Computed values

At the DFT (PBEsol) level, WPdSi in Pnma shows a bulk modulus of 241 GPa.
According to HISS, Sn₄CuPd₂Ni in C2/m has a volume of 18.7 Å³/atom.
At the hybrid DFT (HSE06) level, B₈P₆SbAs in Amm2 (-3.6% uniaxial strain along [001], other dimensions held) shows a mean distance to the nearest neighbour of 1.949 Å, a shortest distance from Sb to its first shell of neighbours of 2.159 Å and a longest distance from Sb to its first shell of neighbours of 2.160 Å.
At the LAK level, WNb₂SiGe₅ in C2 shows a density of states within about 0.2 eV of the Fermi level of 0.293 states/eV per atom.